{"formula": "Na2ThBr6", "sg": "No. 162", "xc": "vdW-DF2", "formation energy [eV/atom]": -2.03}
{"formula": "AlLa2Y", "sg": "No. 123", "xc": "GGA-PBEsol", "formation energy [eV/atom]": -0.07}
{"formula": "SrCaZn", "sg": "No. 129", "xc": "PET-OMat-S (machine-learned potential)", "formation energy [eV/atom]": -0.12}
{"formula": "CdNb2O6", "sg": "No. 12", "xc": "MS2", "remark": "doubtful: it includes the strain energy of another functional's geometry", "formation energy [eV/atom]": -2.40}
{"formula": "GeP", "sg": "R3m", "xc": "PET-OMat-S (machine-learned potential)", "remark": "doubtful: it includes the strain energy of another functional's geometry", "formation energy [eV/atom]": 0.00, "expt.": "GeP (C2/m): formation enthalpy -21 kJ/mol (298.15 K)"}
{"formula": "MgHgSeTe", "sg": "No. 160", "xc": "PET-OMAD-S (machine-learned potential)", "formation energy [eV/atom]": -0.60}
{"formula": "Ta2NbVN4", "sg": "No. 25", "xc": "r²SCAN", "formation energy [eV/atom]": -1.30}
{"formula": "Ru3CoNi2", "sg": "No. 47", "xc": "PET-OMat-S (machine-learned potential)", "formation energy [eV/atom]": 0.17}
{"formula": "Li3TaSe2Te2", "sg": "No. 35", "xc": "MACE-MPA-0 (machine-learned potential)", "formation energy [eV/atom]": -0.89}
{"formula": "CaGa2Bi2O7", "sg": "No. 155", "xc": "SevenNet-l3i5 (machine-learned potential)", "formation energy [eV/atom]": -1.73}
{"formula": "MgCdSe2", "sg": "No. 31", "xc": "LAK", "remark": "doubtful: it includes the strain energy of another functional's geometry", "formation energy [eV/atom]": -1.00}
{"formula": "CaMg5As4", "sg": "No. 164", "xc": "LDA", "formation energy [eV/atom]": -0.81}